Compound & Space group & Case & experiment & Theory & Result \\
\hline
silver phosphate (Ag$_{3}$PO$_{4}$) & Cm & - & - & mBJ & calculated TB-mBJ direct–fundamental bandgap difference ΔE$_{g}$ 0.34 eV \\
NaReO4 & P6422 & - & NaReO4 (I41/a): density = 5.24 g/cm³ & DFT-PBE & D$_{calc}$ 2.72 g/cc; atomisation energy per atom 5.44 eV per atom \\
Os$_{13}$Be$_{5}$Ga$_{2}$ & P$\bar{6}$m2 & no spin & - & DFT-r2SCAN & mean atomic volume 13 Å³/atom \\
TiTaTc & I4mm & - & - & r2SCAN+rVV10 & mean atomic volume 16 Å³/atom \\
laflammeite (Pd$_{3}$Pb$_{2}$S$_{2}$) & - & - & Pd3Pb2S2 (laflammeite, monoclinic): density = 9.41 g/cm³ (natural mineral, calculated from X-ray cell) & DFT-r2SCAN & D$_{calc}$ 8.95 g/cc; decomposition energy (negative if stable) 15 meV per atom; atomisation energy per atom 3.89 eV per atom; DOS at E$_{F}$ 0.23 per eV per atom \\
Ti$_{2}$Fe$_{5}$ & P6/mmm & - & - & DFT-r2SCAN & magnetization M 1.3 μ_B/atom \\
ordered GeSe$_{0.5}$S$_{1.5}$ & Pc & - & - & DFT-HSE06 & calculated smallest valence-to-conduction band separation at the same k-point 3.35 eV \\
CsNiCl3 & P63/mmc & - & - & r2SCAN+U & shear modulus 9.9 GPa; elastic modulus (E) 25 GPa \\